First-principles data

[GGA-PBEsol] TiSiC2 in No. 156, boron on the silicon site, site fraction 1/9: substitution energy = 2.99 eV
[HSE06] brookite titanium dioxide in No. 61, (010) slab, 4.6 Å thick film: electron affinity = 4.15 eV; vs experimental value: TiO2 (phase not stated): electron affinity = 4.2 eV (approximate, solar cell photoanode)
[GGA-PBEsol] aluminum vanadate in No. 30, bromine on the oxygen site (next to 2 Al and 1 V), site fraction 1/16: substitution energy = 4.34 eV
[r²SCAN] Ni8AgCu4Sn3 in Pmmm, Cd substituting for Sn (site 1 of 2), 1 in 6: density of states within about 0.4 eV of the Fermi level = 0.481 states/eV per atom
[HSE12] aluminum sulfide in No. 12, (100) slab, 7.4 Å thick film: ionization energy = 7.11 eV
[rVV10] Ca3Ni2Sn4 in C2/m, Sb substituting for Sn (9-fold site), 1 in 16: density of states within about 0.4 eV of the Fermi level = 0.542 states/eV per atom
[PET-OMat-S (machine-learned potential)] Pt4AuCu in No. 123, (110) slab, 9.8 Å thick film: surface energy = 1.67 J/m2
[r²SCAN] Hf2Nb2TiC5 in R3m, Mn substituting for Ti, 1 in 4: spin polarisation near the Fermi level = 0.04 %
[r²SCAN+D3(BJ)+SOC] Ti2Sn2SSe7 in No. 156, neutral vacancy on the tin sublattice (site 1 of 2), 36-atom simulation cell, with respect to the elemental phases (remark: doubtful: it includes the strain energy of another functional's geometry): formation energy = 4.62 eV
[GGA-PBEsol] MnAl2 in No. 63, lead on the aluminum site (next to 6 Al and 6 Mn), site fraction 1/24 (remark: not the ground state): substitution energy = 2.29 eV
[r²SCAN+D3(BJ)-ATM] HfAgGe2 in No. 129: computed band gap = 0.00 eV
[GGA-PBEsol] RbCaSb, (100) film, approximately 11 Å thick, with Mg on the outermost Ca sites: mean distance to the nearest neighbour = 3.174 Å, height between the outermost atoms = 8.022 Å, distance from a replaced site to the nearest atom of the rest of the film = 2.932 Å
[MN15] tetragonal potassium niobate: computed band gap = 4.65 eV
[TASK] ordered CdS0.5Se0.5 in No. 59, neutral sulfur-on-selenium antisite, cell size N_atoms = 32: computed widest gap near the Fermi level = 0.835 eV, computed gap between filled and empty levels = 0.835 eV
[HSE06] InGa2P3 in No. 12: computed band gap = 1.24 eV
[r²SCAN] CuGePSe in R3m: lattice constant a = 3.847 Å, lattice constant c = 19.05 Å
[MACE-MPA-0 (machine-learned potential)] Ir3Rh3Pt in No. 148, (10-11) slab, 11.2 Å thick film: surface energy = 2.53 J/m2
[GGA-PBEsol] Zr3NbN3 in No. 63, (001) slab, 11.5 Å thick film: surface energy = 1.76 J/m2
[HISS] TaOI2, neutral vacancy on the tantalum sublattice in a sheet, cell size N_atoms = 32: net spin moment of the cell = 1 μB, largest spin moment on one atom = 0.251 μB
[PET-OMAD-S (machine-learned potential)] Ta3WMo2 in No. 65, (100) slab, 11.5 Å thick film: surface energy = 2.83 J/m2
[HSE06] MgNb4O10 in No. 1, titanium on the niobium site (site 4 of 4), site fraction 1/8: computed widest gap near the Fermi level = 2.823 eV, computed gap between filled and empty levels = 0.000 eV
[r²SCAN] YSc4In2N7 in C2/m, Lu substituting for Sc (site 1 of 2), 12.5% Lu: computed widest gap near the Fermi level = 1.263 eV, computed gap between filled and empty levels = 1.263 eV
[AM05] LaZr2Ga2 in No. 139, (100) slab, 8.5 Å thick film: computed band gap = 0.00 eV
[PET-MAD-S 1.6 (machine-learned potential)] Ba2Pt2In in C2/c: volume = 27.6 Å³/atom